Calculated properties

Calculations on the initial uptake of tetrakis(dimethylamido)hafnium after the inhibitor acetylacetone (enol) (100 Pa; a layer with a one-molecule gap in each cell wherever it stays) on bare Ru(0001) vs. a-HfO₂ (6.7 OH/nm²) (precursor at 10 Pa) with transition-state theory on r2SCAN+rVV10 (no better than guessing on published processes) (remark: this method missed its lab check on sticking probabilities; first steps on ideal surfaces, not a film's selectivity; one patch of a glass that a learned potential made; the limits are for a further step that takes 1 s or no time; this approach missed its lab check on selectivity; uptake on HfO2 is rough; uptake on Ru(0001) may be too high) yield a lower bound on log10(r_uptake on Ru(0001) / r_uptake on HfO₂) at 150 °C of 6.8, a lower bound on log10(r_uptake on Ru(0001) / r_uptake on HfO₂) at 250 °C of 5.6, a lower bound on log10(r_uptake on Ru(0001) / r_uptake on HfO₂) at 350 °C of 4.7, an orders of magnitude by which uptake on Ru(0001) is faster than on HfO₂ at 150 °C, upper limit of 17.5, an orders of magnitude by which uptake on Ru(0001) is faster than on HfO₂ at 250 °C, upper limit of 15.0 and an orders of magnitude by which uptake on Ru(0001) is faster than on HfO₂ at 350 °C, upper limit of 12.6.
With PBE0-D3(BJ) on r2SCAN+rVV10 geometries, we obtain for the reaction Si-C + H2O → Si-OH + H-C of one molecule with one Si-C bond in bridged organosilica glass (SiCOH) with 25% CH₂ and 75% O bridges (simulated as Si₃₂C₁₆O₄₈H₃₂) (at one 1.86 Å bond picked for a low transition state, with the attacked Si bonded to 3 O and 1 C, and the leaving C to 2 H and 2 Si at angles of 110°, 110° and 112° to the bond) (remark: the glass is a bond-switching model) a theoretical band gap Eg at Γ of the pristine host (no molecule present) of 7.13 eV, a theoretical supercell band gap at Γ with the unreacted molecule nearby of 7.15 eV, a theoretical E_LUMO − E_HOMO at Γ for the TS cell of 6.96 eV and a theoretical Eg(Γ) of the product cell of 7.16 eV.
With RPBE//rev-vdW-DF2, we obtain for the fragmentation of adsorbed SiF₂N(CH₃)₂ into N(CH₃)₂ and SiF₂ adspecies on Si-terminated TaSi₂(101̄2) (remark: not checked against measurements) a reaction energy with each species adsorbed separately of 0.55 eV.
Calculations on aqueous-phase [AsO₂(HO₂)(OH)]− (tetrahedral, singlet, ligand bound by 1 O, protonated at O; ligand, in any protonation state: peroxide) with B3LYP-D4/C-PCM with no outer waters yield a d(As–O_ligand) of 1.837 Å, a bond distance between arsenic and the oxo oxygen of 1.654 Å and an As–OH distance of 1.779 Å.
With r2SCAN-D4//PBE0-D3(BJ), we obtain for the gas-phase reaction ZrH(NMe2)3 → Zr(NMe2)3 + H (remark: not checked against measurements) a BDE at 298 K of 311.8 kJ mol⁻¹.
With RPBE on r2SCAN geometries, we obtain for an excess Cu atom in non-crystalline Ta₂N (relaxed from the largest voids, mean over sites) (remark: the same calculation in r2SCAN missed its lab check; a learned potential made the glass; the glass settled further at some sites; single hops understate the barrier to diffusion) a minimum migration energy for one hop of 1.57 eV and an insertion energy at the transition state of the easiest hop, with respect to bulk Cu of 1.64 eV.
Calculations on acetic acid adsorbed on clean Ru(0001) (coverage 0.99 per nm², intact) with vdW-DF2 (remark: the same calculation in r2SCAN+rVV10 missed its lab check) yield an adsorption energy E_ads (negative = exothermic) of -0.67 eV.
With ωB97M-V//PBE0-D3(BJ), we obtain for the gas-phase reaction Mo(NtBu)2Et2 → Mo(NtBu)2Et + Et a BDE at 298 K of 256.6 kJ mol⁻¹, a Gibbs free energy change of the reaction at 298 K and 1 bar of 199 kJ mol⁻¹, a Gibbs free energy change of the reaction at 500 K and 1 bar of 158 kJ mol⁻¹ and a Gibbs free energy change of the reaction at 700 K and 1 bar of 117 kJ mol⁻¹.
Calculations on an F atom (in a molecule with no bond to the surface; bonded to C; one of 3 alike) of intact adsorbed CHF3 on bare amorphous InGaZnO4 (coverage 0.86 per nm²) with PBEsol ΔSCF on r2SCAN+rVV10 geometries (remark: not checked against measurements; one small patch, and a learned potential made the glass) yield a chemical shift ΔEb of the fluorine 1s binding energy relative to fluorine bonded to carbon in CHF₃ vapour of -0.51 eV.
Calculations on the reaction [TaO(OH)₃(H₂O)₂] + H₃PO₄ ⇌ [Ta(HPO₄)(OH)₃(H₂O)₂] + H₂O in aqueous solution (ligand, in any protonation state: phosphate) with DLPNO-CCSD(T)/CBS//B3LYP-D4 plus ωB97M-V/SMD solvation with no outer waters (remark: not checked against measurements, and ωB97M-V/SMD's mean absolute error on binding constants is 8.1 log units) yield a logarithm of the equilibrium constant (log_10 K) at 25 °C of 3.8.
With PBEsol on r2SCAN geometries, we obtain for the point defect Mo_Ni in nickel monosilicide (Pnma) (rich limits set by the pure elements or spontaneous vacancies, ignoring other compounds) (remark: not checked against measurements) a Mo impurity formation energy in the Ni-rich limit, referenced to bulk Mo of 1.62 eV and a Mo impurity formation energy in the Si-rich limit, referenced to bulk Mo of 0.44 eV.
Calculations on polar orthorhombic (Pca21) ZrO₂ with Ba on 3.12% of the cation sites and compensating vacancies on 1.56% of the O sites ((111) film at +1% biaxial strain, one quasi-random Zr31BaO63 cell) with r2SCAN+rVV10 yield a Q_Bader(Ba), mean of 1.53 e, a Q_Bader(Zr), mean of 2.68 e and a Q_Bader(O), mean of -1.35 e.
Calculations on the loss of H⁻ from CoH(CO)₃ on gas-phase electron attachment to leave neutral Co(CO)₃ with CCSD(T)//ωB97X-D3(BJ) (remark: not checked against measurements; some of this molecule's thresholds have a large triples correction; spin-contaminated) yield a thermodynamic threshold energy at 0 K of 1.94 eV.
With RPBE, we obtain for C impurity in the Σ5 (001) twist GB of fcc Rh (one solute atom per 0.72 nm²) (remark: the same calculation in r2SCAN missed its lab check) a minimum segregation energy over all sites, relative to an interstitial site in bulk Rh (negative if bound) of -0.46 eV.
Calculations on the aqueous reaction Si(OCH3)3(CH2CH2CH3) + H2O → Si(OH)(OCH3)2(CH2CH2CH3) + CH3OH (undissociated molecules at 1 mol/L in pure water, no explicit solvent) with LC-ωPBE-D3(BJ)/SMD//B3LYP-D4 (remark: checked against only a few measurements) yield a free energy of reaction ΔGr (T = 25 °C) of -8.4 kJ mol⁻¹.
With PBEsol + defect scattering theory, we obtain for the point defect Cu_Si in tungsten disilicide (I4/mmm) (remark: not checked against measurements; only the initial slope, as a whole at.% may add far less; may not be converged with the cell's size) a direction-averaged residual resistivity per atomic percent in the dilute limit of 55.5 μΩ cm per at.%.
Calculations on the reaction FC6H4NH2 → C6H5FN* + H* (by C-H scission) on clean tungsten (110) surface (1.13 nm² cell, gas at 10 Pa) with transition-state theory on r2SCAN+rVV10 (remark: this method missed its lab check on sticking probabilities; with estimated vibrations) yield a log10 A (s⁻¹), reaction from the adsorbed state, 250 °C of 13.6 and a base-10 logarithm of the unimolecular rate constant from the adsorbed state in s⁻¹ at 250 °C of 5.8.
With r2SCAN+rVV10//rev-vdW-DF2, we obtain for the reaction MoCp(CO)2(NO)* + O* → MoCp(CO)(NO)* + CO2* on Mo(111) (remark: the same calculation in rev-vdW-DF2 missed its lab check; a much lower path may exist; only an estimate, as no saddle converged) an activation barrier with respect to the separately adsorbed reactants of 2.87 eV.
Calculations on dissociative electron ionisation of an isolated CF₃CF₂CH₃ molecule giving neutral CF₃CF₂CH₂, H⁺ and 2 outgoing electrons (parent molecule: 1,1,1,2,2-pentafluoropropane) with ωB97M-V//ωB97X-D3(BJ) yield a thermodynamic threshold energy at 0 K of 17.93 eV.
With a collision-limit estimate on ωB97M(2)//PBE0-D3(BJ), we obtain for the gas-phase reaction Hf(NMe2)3(OMe) → Hf(NMe2)2(OMe) + NMe2 (remark: not checked against measurements) an upper-limit estimate of log10(k∞ / s⁻¹) at T = 200 °C of -23.2, an upper-limit estimate of log10(k∞ / s⁻¹) at T = 300 °C of -15.6 and an upper-limit estimate of log10(k∞ / s⁻¹) at T = 400 °C of -10.3.
Calculations on Zr on Al's site in α-AlF3 (R-3c) with DFT-HSE06 (remark: a charge may not be stable; this method missed its lab check) yield a lower end of the stable charge-state range of -2 e.
With BEEF-vdW on rescaled rev-vdW-DF2 geometries, we obtain for Mo in place of one Ta atom 1.3 Å below the Al-terminated Al3Ta(110) surface (remark: the same calculation in rev-vdW-DF2 missed its lab check on pure metals) a substitutional energy of Mo at the Ta site (μ_Mo and μ_Ta from the pure solids) of 0.10 eV and an impurity segregation energy, E(this site) − E(same site type 4.0 Å deep) of 0.15 eV.
With HSE06 on r2SCAN geometries, we obtain for an O atom (bonded to 4 In; 2.67 Å from the defect) at an O vacancy holding two H (charge +2; as one H on metal and a hydroxyl; the missing O was bonded to 4 In; nearest metals In at 1.9 Å, In at 2.2 Å, In at 2.3 Å, In at 2.5 Å and In at 3.7 Å) in amorphous In₂O₃ (a-In₂O₃) (remark: such values missed their lab check; a learned potential made the glass) an electric quadrupole coupling constant C_Q of the O-17 nucleus of 3.40 MHz.
Calculations on the point defect Cr_Si in diamond cubic silicon (net spin 2 μB at charge 0 and 3 μB at charge -1) with HISS (remark: may be a broken-symmetry spin state; such barriers missed their lab check, and real ones can be far lower) yield an electron capture barrier from Marcus theory (initial charge state 0) of 0.09 eV.